Computed values

Calculations on Ga₂AsSb (P4̄m2) (using the In₂AsSb cell parameters) with DFT (PBE) yield an incompressibility of 15 GPa.
Calculations on Ta₂O₅ (Pmm2) with mBJ yield a CBM effective mass of 0.71 mₑ.